LDA run on Al3AsBiSb in P3m1, lead atom occupying an aluminum lattice site (next to 1 As and 3 Sb), 1-in-12 replacement finished: substitution energy = 1.37 eV
LAK run on simple cubic Ge in Pm-3m, substitutional silicon impurity, 1-in-32 replacement (remark: doubtful: it includes the strain energy of another functional's geometry) finished: substitution energy = 0.77 eV
PET-OMat-S+D3(BJ) (machine-learned potential) run on Hf2S3Se3Ti in P3m1, iodine atom occupying a selenium lattice site (site 1 of 3), 1-in-12 replacement finished: substitution energy = -0.27 eV
PET-OMat-S (machine-learned potential) run on CrTaV4 in F-43m, zirconium atom occupying a tantalum lattice site, 1-in-4 replacement finished: substitution energy = 0.56 eV